compound & case & method & remark & result \\
\hline
melt-quenched amorphous InGaZnO4 (quench rate 3 K/ps) & Ga atom (bonded to 4 O and 1 H; to 4 O without the defect; 1.95 Å from the defect) at an O vacancy holding one H (charge -1; as H on metal; the missing O was bonded to 3 In; nearest metals In at 1.9 Å, In at 1.9 Å, In at 2.0 Å, Zn at 2.9 Å and Ga at 3.5 Å) & HSE06 on r2SCAN geometries & such values missed their lab check; a learned potential made the glass; metals trap two of the electrons, and in HSE06 such forms are almost never as stable as charge +1; includes a lasting rearrangement of the glass & quadrupole coupling C_Q of ⁷¹Ga 6.4 MHz \\
a-Ga2O3 & Ga atom (bonded to 4 O at 1.82 to 1.94 Å), defect-free, quenched sample 2 & LAK on r2SCAN geometries & such values missed their lab check; a learned potential made the glass & quadrupole coupling C_Q of ⁷¹Ga 23.1 MHz \\
non-crystalline In–Ga–Zn oxide with [In]:[Ga]:[Zn] = 1:3:2 & Ga atom (bonded to 4 O; 3.67 Å from the defect) at an O vacancy holding one H (charge +1; as H on metal; the missing O was bonded to 2 In, 1 Ga and 1 Zn; nearest metals In at 2.1 Å, In at 2.2 Å, Ga at 2.2 Å, Zn at 2.6 Å and Zn at 3.6 Å) & HSE06 on r2SCAN geometries & such values missed their lab check; a learned potential made the glass & quadrupole coupling C_Q of ⁷¹Ga 11.6 MHz \\
non-crystalline In–Ga–Zn oxide with [In]:[Ga]:[Zn] = 3:2:1 & Ga atom (neighbours O at 1.88, 1.89, 1.92 and 2.00 Å; H at 1.70 Å; nearest metal Zn at 3.02 Å; 1.7 Å from the defect) at an O vacancy holding one H (charge -1; as H on metal; the missing O was bonded to 2 In and 2 Ga; nearest metals In at 2.0 Å, In at 2.3 Å, Ga at 2.3 Å, Ga at 2.3 Å and In at 2.9 Å) & LAK on r2SCAN geometries & such values missed their lab check; a learned potential made the glass; it may ionize in a larger cell; metals trap two of the electrons, and in HSE06 such forms are almost never as stable as charge +1 & quadrupole coupling C_Q of ⁷¹Ga 18.0 MHz; field-gradient asymmetry η 0.34 \\
non-crystalline In–Ga–Zn oxide with [In]:[Ga]:[Zn] = 1:1:2 & Ga atom (bonded to 6 O; 3.73 Å from the defect) at an O vacancy holding one H (charge +1; as H on metal; the missing O was bonded to 1 In, 1 Ga and 2 Zn; nearest metals Zn at 1.9 Å, Zn at 1.9 Å, In at 2.3 Å, Ga at 2.9 Å and Ga at 3.6 Å) & HSE06 on r2SCAN geometries & such values missed their lab check; a learned potential made the glass & quadrupole coupling C_Q of ⁷¹Ga 14.4 MHz \\
non-crystalline In–Ga–Zn oxide with [In]:[Ga]:[Zn] = 2:2:1 & Ga atom (bonded to 5 O; 3.58 Å from the defect) at interstitial H (charge -1; as a hydroxyl; nearest metals Ga at 2.4 Å, In at 2.6 Å, In at 2.7 Å, In at 3.2 Å and In at 3.2 Å) & LAK on r2SCAN geometries & such values missed their lab check; a learned potential made the glass; metals trap two of the electrons, and in HSE06 such forms are almost never as stable as charge +1; includes a lasting rearrangement of the glass & quadrupole coupling C_Q of ⁷¹Ga 8.3 MHz \\
amorphous In-Ga-Zn oxide (In:Ga:Zn = 2:1:1) & Ga atom (bonded to 4 O; to 5 O without the defect; 3.95 Å from the defect) at an O vacancy (charge +2; the missing O was bonded to 4 In; nearest metals In at 2.1 Å, In at 2.5 Å, In at 2.6 Å, In at 2.7 Å and Zn at 3.6 Å) & LAK on r2SCAN geometries & such values missed their lab check; a learned potential made the glass & quadrupole coupling C_Q of ⁷¹Ga 22.3 MHz \\